First-principles data

HSE run on BaO, (10-10) film, about 8 Å thick, with Sr for the outermost Ba finished: ionization potential (IP) = 3.94 eV
r²SCAN run on trigonal K2PdNiH6 (P-3m1), (11-20) surface, 5.6 Å film finished: ionization potential (IP) = 2.17 eV
LDA run on rhombohedral In3Ga2P2Sb3 (R3m), (11-20) surface, 6.5 Å film finished: ionization potential (IP) = 4.99 eV
BLYP run on LaCoN3 (P-1), (100) surface, 8.1 Å film finished: ionization potential (IP) = 2.38 eV
GGA-PBEsol run on orthorhombic Rb2CuTaSe4 (Fddd), (010) surface, 13.8 Å film finished: ionization potential (IP) = 4.40 eV
sX-LDA run on Ba2OHI, (100)-cut slab, about 12 Å thick (on the ordered crystal's own axes) finished: ionization potential (IP) = 5.10 eV
r²SCAN run on monoclinic ZnSb2 (P2_1/c), (001) surface, 8.6 Å film finished: ionization potential (IP) = 4.69 eV
GGA-PBEsol run on CsRbCaCl4, (100)-cut slab, about 8 Å thick, with Sr for the outermost Ca finished: ionization potential (IP) = 6.08 eV
rev-vdW-DF2 run on HfSHBr (R3m), sheet, 1 layer (remark: doubtful) finished: ionization potential (IP) = 6.83 eV
HSE run on Ge2Si10H3, sheet, with F for the outermost H finished: ionization potential (IP) = 7.21 eV
HSE run on PbB2Se4 (I422), (100) surface, 11.1 Å film finished: ionization potential (IP) = 5.99 eV
r²SCAN run on monoclinic CsAu2F7 (C2/c), (001) surface, 9.4 Å film finished: ionization potential (IP) = 8.14 eV
HSE run on tetragonal Sr3PbTe4 (P4/mmm), (110) surface, 6.6 Å film finished: ionization potential (IP) = 5.03 eV
HSE run on MgZnS2 (Pmc21), (010) surface, 6.8 Å film finished: ionization potential (IP) = 6.88 eV
r2SCAN+rVV10 run on hexagonal CaCuAs (P-6m2), (11-20) surface, 4.1 Å film finished: ionization potential (IP) = 3.43 eV
vdW-DF2 run on K2MnCl4Br2 (I4/mmm), (101) surface, 22.6 Å film finished: ionization potential (IP) = 6.72 eV
r2SCAN+D3(BJ)-ATM run on trigonal LaZrSbO6 (P312), (11-20) surface, 10.8 Å film finished: ionization potential (IP) = 7.00 eV
N12-SX run on Hf2ZrS4Se2, V_Zr[0] in a sheet, 36-atom cell (remark: doubtful) finished: ionization potential (IP) = 6.74 eV
HSE run on In2PSb, (110) film, about 9 Å thick, with N for the outermost P finished: ionization potential (IP) = 5.03 eV
WC run on tetragonal Pb5SSe4 (I4/m), (001) surface, 12.1 Å film finished: ionization potential (IP) = 4.52 eV
GGA-PBEsol run on tetragonal Cd4ZnSeTe4 (I-4m2), (100) surface, 6.7 Å film finished: ionization potential (IP) = 5.23 eV
HSE run on Bi2STeI2, Br_I (site 2 of 2) in a sheet, 1 in 12 (remark: doubtful) finished: ionization potential (IP) = 6.65 eV
HISS run on monoclinic In5GaP6 (C2), (100) surface, 6.2 Å film finished: ionization potential (IP) = 5.83 eV
GGA-PBEsol run on Ta2Se3 (P21/m), (010) surface, 5.0 Å film finished: ionization potential (IP) = 4.67 eV
GGA-PBEsol run on rhombohedral LiLa2TaO6 (R-3), (11-20) surface, 8.5 Å film (remark: doubtful: the cells may differ in a second way, such as a distortion that only some of them made, so their differences needn't come from the stated change) finished: ionization potential (IP) = 6.23 eV
HSE run on AgAlO2 (I-42d), (110) surface, 5.2 Å film finished: ionization potential (IP) = 6.57 eV
r²SCAN run on monoclinic CuAlSSe (Cc), (010) surface, 3.8 Å film finished: ionization potential (IP) = 6.04 eV
r2SCAN+rVV10 run on monoclinic Hf2Pt3S7Se3 (Cm), two-dimensional (2D) nanosheet, 1 layer finished: ionization potential (IP) = 5.77 eV
LDA run on hexagonal NaBC (P6_3/mmc), (11-20) surface, 8.4 Å film finished: ionization potential (IP) = 3.37 eV
r²SCAN run on HgZn4Te5 (R3m), (11-20) surface, 6.5 Å film finished: ionization potential (IP) = 5.40 eV
r²SCAN run on monoclinic CoAsO4 (C2/m), two-dimensional (2D) nanosheet, 4 layers finished: ionization potential (IP) = 7.77 eV
LDA run on rhombohedral Cs2Rb2HgBi2 (R-3m), (11-20) surface, 12.7 Å film finished: ionization potential (IP) = 2.84 eV